- cubic boron monophosphide, -3% biaxial strain in the (110) plane: HSE calculated band gap 1.49 eV; vs measured: unstrained BP (adamantine, F-43m): band gap 2.0 eV (300 K)